Computed values

Calculations on IrPdZnGa (space group F-43m) with r2SCAN yield an interband ε<sub>2</sub> at 3 eV of 9.6 and an interband ε<sub>2</sub> at 5 eV of 5.5.

With r2SCAN, we obtain for Ti2NbIn (space group Cmcm) an interband ε<sub>2</sub> at 0.5 eV of 85, an interband ε<sub>2</sub> at 0.75 eV of 56, an interband ε<sub>2</sub> at 1 eV of 35, an interband ε<sub>2</sub> at 1.25 eV of 31, an interband ε<sub>2</sub> at 1.5 eV of 25 and an interband ε<sub>2</sub> at 2 eV of 21.

Calculations on monoclinic Ag<sub>6</sub>SF<sub>5</sub> (space group C2/m, no. 12) with r2SCAN yield an interband ε<sub>2</sub> at 0.5 eV of 5.2, an interband ε<sub>2</sub> at 0.75 eV of 1.9, an interband ε<sub>2</sub> at 1 eV of 2.2, an interband ε<sub>2</sub> at 1.25 eV of 3.3, an interband ε<sub>2</sub> at 1.5 eV of 2.4 and an interband ε<sub>2</sub> at 2 eV of 2.7.

With r2SCAN, we obtain for tetragonal La<sub>2</sub>NiPt<sub>3</sub>As<sub>4</sub> (space group P-4m2, no. 115) an interband ε<sub>2</sub> at 3 eV of 12 and an interband ε<sub>2</sub> at 5 eV of 8.5.

Calculations on orthorhombic Y<sub>2</sub>Rh<sub>2</sub>Ir<sub>3</sub>B<sub>4</sub> (space group Fmmm, no. 69) with r2SCAN yield an interband ε<sub>2</sub> at 0.5 eV of 24, an interband ε<sub>2</sub> at 0.75 eV of 14, an interband ε<sub>2</sub> at 1 eV of 17, an interband ε<sub>2</sub> at 1.25 eV of 28, an interband ε<sub>2</sub> at 1.5 eV of 24 and an interband ε<sub>2</sub> at 2 eV of 23.

Calculations on cubic La<sub>12</sub>Ni<sub>6</sub>P (space group Im-3, no. 204) with r2SCAN yield an interband ε<sub>2</sub> at 0.5 eV of 90, an interband ε<sub>2</sub> at 0.75 eV of 58, an interband ε<sub>2</sub> at 1 eV of 43, an interband ε<sub>2</sub> at 1.25 eV of 33, an interband ε<sub>2</sub> at 1.5 eV of 24 and an interband ε<sub>2</sub> at 2 eV of 16.

With r2SCAN, we obtain for tetragonal LaTi<sub>2</sub>Rh<sub>2</sub> (space group I4/mmm, no. 139) an interband ε<sub>2</sub> at 3 eV of 15 and an interband ε<sub>2</sub> at 5 eV of 10.

Calculations on cubic ScMg<sub>3</sub> (space group Fm-3m, no. 225) with r2SCAN yield an interband ε<sub>2</sub> at 3 eV of 9.5 and an interband ε<sub>2</sub> at 5 eV of 3.8.